Simulation summary

At the DFT-r2SCAN level, pentatitanium trisilicide [No. 193] (Mn5Si3-type structure, in tension along [0001], other stresses relaxed) (remark: not checked against measurements; run without spin, though a magnetic state lies lower at the highest stress; approximate; only a few wavevectors were tested) shows a true stress at the first instability (an elastic one) of 19.1 GPa and an engineering tensile strain at the first instability of 9.8 %. According to DFT-r2SCAN, V2AlC [P63/mmc] (MAX-phase structure, in tension along [2-1-10], other stresses relaxed) (remark: not checked against measurements; run without spin, though a magnetic state lies lower at the highest stress; approximate; only a few wavevectors were tested) has a true stress at the first instability (an elastic one) of 32.0 GPa and an engineering tensile strain at the first instability of 17.7 %. At the DFT-r2SCAN level, palladium monosilicide [No. 62] (MnP-type structure, axes b < a < c, in tension along [010], other stresses relaxed) (remark: not checked against measurements; approximate; only a few wavevectors were tested) shows a true stress at the first instability (an elastic one) of 12.1 GPa and an engineering tensile strain at the first instability of 12.5 %. According to DFT-r2SCAN, NiSi [Pnma] (MnP-type structure, axes b < a < c, in hydrostatic tension) (remark: not checked against measurements; approximate; only a few wavevectors were tested) has a true stress at the first instability (an elastic one) of 23.5 GPa and an engineering mean linear strain at the first instability of 7.9 %.